{"compound": "NaLiNb₂O₆", "space_group": "No. 146", "system": "magnesium replacing lithium, 1 of 4 replaced", "method": "DFT (PBEsol)", "substitution energy [eV]": -0.28}
{"compound": "rhombohedral FeF₃", "system": "chlorine replacing fluorine, 1 of 24 replaced", "method": "DFT (LDA)", "remark": "not the ground state", "substitution energy [eV]": 2.40}
{"compound": "Ca₂ZnGe₃H₂", "space_group": "No. 6", "system": "strontium replacing calcium (site 1 of 2), 1 of 8 replaced", "method": "DFT (PBEsol)", "remark": "doubtful: it includes the strain energy of another functional's geometry", "substitution energy [eV]": -0.17}
{"compound": "GaAlAsBi", "space_group": "No. 160", "system": "cadmium replacing gallium, 1 of 7 replaced", "method": "DFT (PBE)", "remark": "doubtful: it includes the strain energy of another functional's geometry", "substitution energy [eV]": 0.43}
{"compound": "ZrTi3Si4", "space_group": "Cmc21", "system": "As substituting for Si (site 3 of 3), 1 in 16", "method": "PET-OMat-S (machine-learned potential)", "substitution energy [eV]": 0.45}
{"compound": "PbZnS₂", "space_group": "No. 166", "system": "bismuth replacing lead, -4.5% biaxial strain in the (0001) plane (indexed on the ordered cell), 1 in 8", "method": "rev-vdW-DF2", "substitution energy [eV]": 0.98}
{"compound": "NbWSe4", "space_group": "P-6m2", "system": "Sb substituting for W, 1 in 4", "method": "optB88-vdW", "remark": "doubtful: it includes the strain energy of another functional's geometry", "substitution energy [eV]": 3.44}
{"compound": "CdHgSSe", "space_group": "No. 156", "system": "iodine replacing selenium, 1 of 9 replaced", "method": "LAK", "remark": "doubtful: it includes the strain energy of another functional's geometry", "substitution energy [eV]": 0.36}